Calculated properties

r2SCAN+rVV10 gives LiBeP (P4/nmm) a formation energy from the elements of -0.66 eV/atom. GGA-PBE gives cubic Ta$_{3}$N$_{4}$ (Pm$\bar{3}$m) a volume per atom of 11.3 Å^3/atom.